K2Mg2PBi [P4mm]; r2SCAN; average volume per atom 29 A^3/atom
CdInLa2 [P4/mmm]; HISS; average volume per atom 31 A^3/atom
Pb3GeSn2 [P3m1]; WC; average volume per atom 36 A^3/atom
Al4N2PAs [Pmm2]; PBEsol; average volume per atom 15 A^3/atom
CdPb3Te2S2 [Pmmm]; r2SCAN; average volume per atom 30 A^3/atom
In3GaAsPSb2 [Cm]; PET-OMAD-S (machine-learned potential); average volume per atom 29 A^3/atom
CuAgZr2 [P4mm]; PBEsol; average volume per atom 18 A^3/atom
AlCuSO [P2/m]; MACE-MPA-0 (machine-learned potential); average volume per atom 13 A^3/atom